Task: estimate the r2SCAN result for F diffusion along the Σ17 (530)[001] symmetric tilt grain boundary in bcc W (remark: this method missed its lab check).
Answer: E_seg relative to the most stable bulk W site (negative = bound) -3.09 eV